Calculated properties

formula & space group & functional & result \\
\hline
Ni$_{3}$Sc$_{4}$C$_{5}$ & C2/m & r2SCAN & electrons per atom (filled shells, Sc 3d) 1.8; band centre from the Fermi level (filled shells, Sc 3d) -2.62 eV; electrons per atom (filled shells, Ni 3d) 8.7; band centre from the Fermi level (filled shells, Ni 3d) -2.40 eV; electrons per atom (filled shells, C 2p) 3.4; band centre from the Fermi level (filled shells, C 2p) -5.01 eV \\
Mn2FeSbO6 & P21/c & r2SCAN+U shifted to the HSE06 gap & refractive index at long wavelengths 2.13; electronic permittivity 4.53; refractive index at 589 nm 2.23; birefringence at long wavelengths 0.040; birefringence at 589 nm 0.064; Abbe number 11 \\
MgV$_{3}$P$_{4}$O$_{14}$ & P2$_{1}$/c & r2SCAN+U & magnetic moment 0.00 μB per atom \\
CuPdSr$_{2}$N & P4/mmm & r2SCAN & interband ε2 (3 eV) 9.3; interband ε2 (5 eV) 2.8 \\
FeP3O9 & Cc & r2SCAN+U & electron density of states mass 30 m_e; effective density of conduction states at 300 K 4.1e+21 per cm³; distance to the next conduction band of its spin 0.00 eV; hole mass 7.6 m_e; hole density of states mass 7.4 m_e; effective density of valence states at 300 K 5.1e+20 per cm³ \\
KCaTiCl6 & C2/c & r2SCAN+U+rVV10 & electron mass (normal to the bc plane) 14 m_e; electron mass (along b) 32 m_e \\
Ni$_{4}$CoTi$_{5}$ & P4/mmm & r2SCAN & states at the Fermi level per eV per atom of its element (Ti 3d) 1.00; states at the Fermi level per eV per atom of its element (Co 3d) 0.24; states at the Fermi level per eV per atom of its element (Ni 3d) 0.53 \\
BaRuZn3 & Imma & r2SCAN & density 6.50 g/cm³ \\